Calculated properties

crystal  space group  system  theory  remark  result
clean RuAl(110) slab  -  etch step CCl4(g) → CCl3 (on 1 Ru) + Cl (on 1 Ru), where the CCl3 is held only through its Cl, with no bond from its C to the surface (CCl4 breaking its C-Cl bond), A = 1.00 nm² per surface cell  RPBE//r²SCAN+rVV10  not checked against measurements; its electronic state is in doubt; r2SCAN+rVV10's magnetism here may be an artefact  reaction energy of the same dissociation from separated reactants to the lowest-energy product found (bonding may differ from the equation) -1.35 eV
ScAl7N8  Cm  Pd substitutional on Al, ordered compound, not a random alloy, Wyckoff site 2a, 4 × N at d_avg = 1.91 Å  r²SCAN with HSE06 band edges  -  most positive stable charge state 2 e; lower end of the stable charge-state range -3 e
amorphous In-Zn mixed oxide with a molar In-to-Zn ratio of 1:3  -  O atom (bonded to 1 In and 3 Zn; 3.56 Å from the defect) at interstitial H (charge -1; as a hydroxyl; nearest metals Zn at 2.5 Å, Zn at 2.6 Å, Zn at 2.7 Å, Zn at 2.7 Å and In at 2.9 Å)  HSE06 on r²SCAN geometries  such values missed their lab check; a learned potential made the glass; it may ionize in a larger cell; metals trap two of the electrons, and in HSE06 such forms are almost never as stable as charge +1; includes a lasting rearrangement of the glass  C_Q (e²qQ/h) of ¹⁷O 2.66 MHz
In-Ga-Zn oxide (amorphous, 10:1:1 metal atomic ratio)  -  In atom (bonded to 6 O; 3.06 Å from the defect) at interstitial H (charge -1; as a hydroxyl; nearest metals In at 2.7 Å, In at 2.8 Å, In at 2.8 Å, In at 3.0 Å and In at 3.0 Å)  HSE06 on r²SCAN geometries  such values missed their lab check, which had only other elements; a learned potential made the glass; metals trap two of the electrons, and in HSE06 such forms are almost never as stable as charge +1; includes a lasting rearrangement of the glass  ¹¹⁵In nuclear quadrupole coupling constant (C_Q) 196 MHz